formula	symmetry	theory	result
Mn2TaTe3	P21/m, no. 11	r2SCAN+rVV10	states at the Fermi level per eV per atom of its element (Mn 3d) 0.24; states at the Fermi level per eV per atom of its element (Ta 5d) 0.67; states at the Fermi level per eV per atom of its element (Te 5s) 0.005; states at the Fermi level per eV per atom of its element (Te 5p) 0.12
La4AsSeS2	P2/m, no. 10	r2SCAN+rVV10	resistivity times mean free path along worst axis 22.6 ×10⁻¹⁶ Ω m²
Pr6N3S4Cl	Pnma, no. 62	r2SCAN	distance to the next valence band 0.00 eV
K2SrUSe4	P2/m, no. 10	r2SCAN+rVV10	electrons per atom (filled shells, K 3p) 6.0; band centre from the valence band top (filled shells, K 3p) -13.98 eV; electrons per atom (filled shells, U 6d) 2.3; electrons per atom (filled shells, U 5f) 2.9; band centre from the valence band top (filled shells, U 5f) -0.86 eV; electrons per atom (filled shells, Se 4p) 4.9
BaNpTiO6	P-31c, no. 163	r2SCAN+U	nearest neighbours (Ti–O) 1.97 Å; nearest neighbours (Np–O) 2.06 Å; nearest neighbours (Ba–O) 2.71 Å
K3Zn4F12	Im-3m	r2SCAN	electrons per atom (filled shells, K 3p) 6.0; band centre from the Fermi level (filled shells, K 3p) -10.09 eV; electrons per atom (filled shells, Zn 3d) 9.9; band centre from the Fermi level (filled shells, Zn 3d) -3.70 eV; electrons per atom (filled shells, F 2p) 5.8; band centre from the Fermi level (filled shells, F 2p) -2.37 eV
Ca2V3O8	P63	HSE06	theoretical least direct gap 3.13 eV
Rb4PbU3S12	Im-3m, no. 229	r2SCAN+rVV10	electron density of states mass 7.4 m_e; effective density of conduction states at 300 K 5e+20 per cm³; distance to the next conduction band 0.00 eV; hole mass 0.63 m_e; hole density of states mass 3.3 m_e; effective density of valence states at 300 K 1.5e+20 per cm³
Nd4MgIr	F-43m, no. 216	r2SCAN	permittivity at 633 nm (ε1) -3.0; permittivity at 633 nm (ε2) 21
Zr3As	P42/n	r2SCAN	shear modulus 62.8 GPa; Young's modulus 161 GPa; Poisson ratio 0.28; density 6.97 g/cm³; hydrostatic bulk modulus 124 GPa; universal anisotropy index 0.01
Rb2OsBrCl6	P-1, no. 2	r2SCAN+rVV10	formation energy -1.28 eV/atom
TlInAt2	R-3m	r2SCAN shifted to the HSE06 gap + spin-orbit coupling	refractive index at long wavelengths 3.11; electronic permittivity 9.69; refractive index at 589 nm 3.92; birefringence at long wavelengths 0.001; birefringence at 589 nm 0.005; onset of direct absorption at 1 per μm 1.11 eV
C8H6N4O8	P21/c, no. 14	r2SCAN+rVV10	electron mass (at 4° from a) 7.7 m_e; electron mass (at 4° from the normal to the ab plane) 45 m_e
YHfRhIr	F-43m, no. 216	r2SCAN	plasma frequency 5.84 eV; rms Fermi velocity 6.28 ×10⁵ m/s; resistivity times mean free path 9.77 ×10⁻¹⁶ Ω m²
HS2IO8	P21/c	r2SCAN+rVV10	mean electron effective mass 3.50 m_e
La2Rh4PdAs3	P-4m2, no. 115	r2SCAN	mean Bader charge (La) 1.60 e; mean Bader charge (Rh) -0.47 e; mean Bader charge (Pd) -0.34 e; mean Bader charge (As) -0.32 e
Ba2PdAu3Zn4	P-4m2, no. 115	r2SCAN	interband ε2 (0.5 eV) 72; interband ε2 (0.75 eV) 36; interband ε2 (1 eV) 35; interband ε2 (1.25 eV) 29; interband ε2 (1.5 eV) 23; interband ε2 (2 eV) 13
GaAlV2O6	R3, no. 146	r2SCAN+U	electron mass (in the ab plane) 6.9 m_e; electron mass (along c) 6.4 m_e
KHg2AlSe4	I222, no. 23	HSE06	theoretical least direct gap 2.17 eV; theoretical band gap with spin-orbit coupling 1.88 eV; theoretical least direct gap with spin-orbit coupling 2.12 eV
Sr3LaCr2O8	Amm2	r2SCAN+U	nearest neighbours (Cr–O) 1.88 Å; nearest neighbours (La–O) 2.38 Å; nearest neighbours (Sr–O) 2.46 Å
Hf3Fe2Rh	P4/mmm, no. 123	r2SCAN	electrons per atom (filled shells, Hf 5d) 3.0; band centre from the Fermi level (filled shells, Hf 5d) -2.57 eV; electrons per atom (filled shells, Fe 3d) 6.9; band centre from the Fermi level (filled shells, Fe 3d) -1.65 eV; electrons per atom (filled shells, Rh 4d) 8.3; band centre from the Fermi level (filled shells, Rh 4d) -3.38 eV
C11H17CdCl2N3	P-1, no. 2	r2SCAN+rVV10	formation energy -0.20 eV/atom
CsPbNpTe3	P21/m, no. 11	r2SCAN+rVV10	nearest neighbours (Pb–Te) 2.94 Å; nearest neighbours (Np–Te) 3.12 Å; nearest neighbours (Cs–Te) 3.77 Å
HfFeC	P-62m, no. 189	r2SCAN	absorption of a small sphere in water (400 to 700 nm) 10 μm²/μm³; absorption of a small sphere in water (700 to 1350 nm) 5.1 μm²/μm³